| formula | space group | case | method | result |
|---|---|---|---|---|
| Mg5Zr4 | - | (101)-cut slab, film thickness ca. 8 Å, Miller indices {103} in the underlying tetragonal lattice, Cd substitution at the outermost Mg positions | PBEsol | work function φ 3.9 eV |
| Zr8In2C3N3 | P-3m1 | - | PBEsol | DOS near E_F (about ±0.4 eV) 0.265 states/eV per atom |